Calculated properties

chalcopyrite MgSiN2, -3.6% biaxial strain in the (001) plane, other dimensions held / r²SCAN / mean distance to the nearest neighbour 1.793 Å / shortest distance from Si to its first shell of neighbours 1.719 Å / longest distance from Si to its first shell of neighbours 1.719 Å
MoCrO6 (Pm) / PBE (remark: doubtful: it includes the strain energy of another functional's geometry) / energy of formation -1.69 eV/atom